## Ba<sub>2</sub>Mn<sub>2</sub>O<sub>5</sub> (space group Ima2)
PBE+U results
net magnetic moment: 0.89 μB per atom